TiTaN3 (R3c) by r²SCAN, of the electrons alone, at long wavelengths → RI 3.647, n_max − n_min 0.426
HgAsO3 (P-31m) by r²SCAN+rVV10 → calculated smallest direct band-gap energy Eg,dir 2.15 eV